Computed values

PBE0 gives Li$_4$Sr$_3$Si$_2$N$_6$ (No. 12) a ΔH$_f$ of -0.89 eV/atom.

r²SCAN gives LiTa$_3$N$_4$ (No. 221) a ΔH$_f$ of -1.22 eV/atom.

r²SCAN predicts that CoNiRhZn (No. 216) has a ΔH$_f$ of -0.12 eV/atom.

r²SCAN+rVV10 gives CsC$_6$ (No. 166) a ΔH$_f$ of -0.09 eV/atom.